Simulation summary

1. Al$_{5}$P$_{2}$AsSb$_{2}$ (R3m), R3m chemical order, 43% hetero-pairs: HSE calculated band gap 1.2 eV
2. La$_{2}$Zn$_{5}$Al$_{3}$ (P-4m2), at 1.5 GPa: r²SCAN calculated band gap 0.0 eV
3. α-SeO$_{2}$, shear strain of +6.75% between the [110] and [001] directions: r2SCAN+D3(BJ) calculated band gap 4.0 eV
4. Cs$_{2}$SnBrCl$_{3}$I$_{2}$ (Amm2): GGA-PBEsol calculated band gap 0.8 eV
5. TmCd$_{3}$ (Pm-3m): HISS calculated band gap 0.0 eV
6. Ca$_{3}$ZnO (Pm-3m), ε$_{biax}$ = +2% in the (110) plane: GGA-PBEsol calculated band gap 0.0 eV
7. Cu$_{2}$InSn (Pmmn), P21/m starting geometry: rVV10 calculated band gap 0.0 eV
8. Pb$_{2}$CdBeS$_{4}$ (P3m1): r2SCANh calculated band gap 1.4 eV